Calculated properties

Within PBEsol, the Nb_Cr defect in CrPt6In (space group #123) (1 in 4) is found to have a ΔE_sub of -2.35 eV.
Within HSE12, the Te_P defect (next to 2 P and 2 W) in WP4 (space group #15) (1 in 24) is found to have an average DOS within approximately ±0.4 eV of the Fermi level of 0.134 states/eV per atom.
Within HSE12s, the In_Zn defect in YRu2Zn2C (space group #123) (12.5% In) is found to have an average DOS within approximately ±0.4 eV of the Fermi level of 0.317 states/eV per atom.
A (10-10) slab of Mg2RuGa (space group #194) (3.7 Å film) was studied in r2SCAN+SOC, where its average DOS within approximately ±0.2 eV of the Fermi level equals 0.371 states/eV per atom.
A neutral Y vacancy in Y3Ag3SnSe8 (space group R-3m) (30-atom cell) was studied in r2SCAN, where its average outward relaxation of the first-neighbor shell around the defect equals 0.022 angstrom and its largest atomic shift in the host crystal equals 0.401 angstrom.
Zr3SnO8 (space group #215) was studied in HSE06, where its E_form equals -3.12 eV/atom.
Within B3PW91, a neutral Sc vacancy (site 2 of 2) in LiSc2NbO6 (space group R3) (40-atom cell) is found to have a calculated largest E_g near the Fermi energy of 2.730 eV, a calculated HOMO-LUMO energy gap ΔE_HL of 2.497 eV, a total spin moment m_s of the cell of 3 μB and a largest atomic spin magnetic moment of 0.716 μB.
Within r2SCAN0, the S_As defect (site 1 of 2) in InAl4As2Sb3 (space group #160) (12.5% S) is found to have a calculated largest E_g near the Fermi energy of 0.262 eV and a calculated HOMO-LUMO energy gap ΔE_HL of 0.000 eV.
Within WC, the Vac_Ca (q = 0) defect in CaLa2In (space group #123) (32-atom cell, from the pure elements) (remark: doubtful: it includes the strain energy of another functional's geometry) is found to have a formation energy of 1.19 eV.
Ca3Ag3PSb2 (space group #189) was studied in LDA (remark: doubtful: it includes the strain energy of another functional's geometry), where its E_form equals -0.73 eV/atom.
Within r2SCAN, BaCaAu2 (space group #123) is found to have an E_form of -0.78 eV/atom.
The Zn_Pd defect in ZrPdSi (space group #62) (1 in 8) was studied in MS1 (remark: doubtful: it includes the strain energy of another functional's geometry), where its ΔE_sub equals 1.70 eV.
The (100) surface of BaNiO2 (space group Cmcm) (5.6 Å film) was studied in HSE06 (remark: doubtful: it includes the strain energy of another functional's geometry), where its surface formation energy equals 1.06 J/m².
Within r2SCAN, the Vac_W (q = 0) defect (site 1 of 2) in W4MoSi10 (space group #71) (30-atom cell) is found to have an average outward relaxation of the first-neighbor shell around the defect of -0.045 angstrom and a largest atomic shift in the host crystal of 0.060 angstrom.
A neutral S vacancy in Zr4C2SbS (space group P-6m2) (32-atom cell, from the pure elements) was studied in MACE-MPA-0 (machine-learned potential), where its formation energy equals 3.98 eV.
The C_P defect in Ti4N2PSb (space group #187) (1 in 4) was studied in r2SCAN, where its a equals 3.183 angstrom, its c-axis lattice parameter equals 11.89 angstrom, its average nearest-neighbor distance at the 6-coordinate dopant site equals 2.325 angstrom and its atomic volume change ΔΩ/Ω_0 equals -1.967 %.